First-principles data

- cesium tetrachloromercurate (Cs2HgCl4) [No. 4], under biaxial strain of +0.8% in the (010) plane: DFT (PBEsol) first-shell Cs bond distance (max.) 4.334 Å, strain along the (010) plane normal -0.507 %
- ordered Cs0.5Rb2.5AuGe4 [No. 25], under biaxial strain of -1.6% in the (001) plane: DFT (PBEsol) first-shell Cs bond distance (max.) 3.953 Å, strain along the (001) plane normal 0.407 %
- Cs2SnBr2I4 [No. 44]: DFT (PBE) first-shell Cs bond distance (max.) 4.234 Å
- CsCdClI2 [Pmmm], -1% biaxial strain in the (010) plane: DFT (PBE) first-shell Cs bond distance (max.) 4.442 Å, strain along the (010) plane normal 0.594 %
- cesium peroxide (CsO) [No. 71], under biaxial strain of +1% in the (100) plane: DFT (PBEsol) first-shell Cs bond distance (max.) 3.119 Å, strain along the (100) plane normal -0.828 %
- CsGeI2Br [Pmmm], +1% biaxial strain in the (001) plane: DFT (PBEsol) first-shell Cs bond distance (max.) 4.814 Å, strain along the (001) plane normal -0.622 %
- Cs2HgS2 [No. 55], under biaxial strain of -2.4% in the (010) plane: DFT (PBEsol) first-shell Cs bond distance (max.) 4.415 Å, strain along the (010) plane normal 2.476 %
- CsNbWO6 [No. 74], under biaxial strain of +1.5% in the (100) plane: DFT (PBEsol) (remark: doubtful) first-shell Cs bond distance (max.) 3.802 Å